Simulation summary

CrPuO<sub>6</sub> (space group C2, monoclinic) was studied in r²SCAN+rVV10, where its E<sub>exf</sub> equals 18.8 meV Å⁻², its layer exfoliation energy (ΔE<sub>exf</sub>) equals 61 meV/atom and its single-layer ionisation potential equals 8.14 eV. Within r²SCAN+rVV10, Zr2TeS3 (space group C2/m) is found to have an E<sub>exf</sub> of 16.1 meV Å⁻², a layer exfoliation energy (ΔE<sub>exf</sub>) of 65 meV/atom and a single-layer ionisation potential of 5.34 eV. Hf<sub>2</sub>ZrS<sub>6</sub> (space group C2/m, monoclinic) was studied in r²SCAN+rVV10, where its E<sub>exf</sub> equals 16.1 meV Å⁻², its layer exfoliation energy (ΔE<sub>exf</sub>) equals 62 meV/atom and its exfoliation energy from a more stable stacking equals 17.9 meV Å⁻². AlTe (space group P-6m2, hexagonal) was studied in r²SCAN+rVV10, where its E<sub>exf</sub> equals 13.9 meV Å⁻², its layer exfoliation energy (ΔE<sub>exf</sub>) equals 50 meV/atom and its single-layer ionisation potential equals 5.58 eV. Within r²SCAN+rVV10, Na<sub>2</sub>Zr(OH)<sub>6</sub> (space group P-3, trigonal) is found to have an E<sub>exf</sub> of 37.0 meV Å⁻², a layer exfoliation energy (ΔE<sub>exf</sub>) of 74 meV/atom, a single-layer ionisation potential of 5.97 eV, an electron affinity (EA) of a single layer of 0.95 eV and a layer thickness z<sub>max</sub> − z<sub>min</sub> from atomic coordinates of 3.83 Å. CoSeCl (space group P3m1, trigonal) was studied in r²SCAN+rVV10, where its E<sub>exf</sub> equals 17.1 meV Å⁻², its layer exfoliation energy (ΔE<sub>exf</sub>) equals 55 meV/atom, its exfoliation energy from a more stable stacking equals 17.5 meV Å⁻² and its vacuum level shift ΔE<sub>vac</sub> across the layer equals 0.14 eV. Within r²SCAN+rVV10, GaSnON (space group Pca2<sub>1</sub>, orthorhombic) is found to have an E<sub>exf</sub> of 22.3 meV Å⁻², a layer exfoliation energy (ΔE<sub>exf</sub>) of 40 meV/atom and a single-layer ionisation potential of 5.83 eV. Within r²SCAN+rVV10, TaSiSe (space group P4/nmm) is found to have an E<sub>exf</sub> of 27.0 meV Å⁻², a layer exfoliation energy (ΔE<sub>exf</sub>) of 52 meV/atom, a monolayer density of states at the Fermi level of 0.36 per eV per atom, a work function W of the 2D sheet of 4.46 eV and a layer thickness z<sub>max</sub> − z<sub>min</sub> from atomic coordinates of 6.48 Å. Within r²SCAN+rVV10, Na2Ge(OH)6 (space group R-3) is found to have an E<sub>exf</sub> of 27.3 meV Å⁻², a layer exfoliation energy (ΔE<sub>exf</sub>) of 51 meV/atom, an exfoliation energy from a more stable stacking of 29.6 meV Å⁻² and a single-layer ionisation potential of 6.21 eV. InAlS<sub>3</sub> (space group Cmc2<sub>1</sub>, orthorhombic) was studied in r²SCAN+rVV10, where its E<sub>exf</sub> equals 20.0 meV Å⁻², its layer exfoliation energy (ΔE<sub>exf</sub>) equals 46 meV/atom, its single-layer ionisation potential equals 6.73 eV and its electron affinity (EA) of a single layer equals 4.16 eV. Within r²SCAN+rVV10, C<sub>2</sub>HAgN<sub>4</sub>O<sub>2</sub> (space group P2<sub>1</sub>/c, monoclinic) is found to have an E<sub>exf</sub> of 21.5 meV Å⁻², a layer exfoliation energy (ΔE<sub>exf</sub>) of 70 meV/atom, a single-layer ionisation potential of 5.94 eV, an electron affinity (EA) of a single layer of 4.08 eV and a layer thickness z<sub>max</sub> − z<sub>min</sub> from atomic coordinates of 2.74 Å. Within r²SCAN+rVV10, ScUS<sub>4</sub> (space group C2/m, monoclinic) is found to have an E<sub>exf</sub> of 15.7 meV Å⁻², a layer exfoliation energy (ΔE<sub>exf</sub>) of 67 meV/atom, a single-layer ionisation potential of 6.62 eV and an electron affinity (EA) of a single layer of 5.53 eV.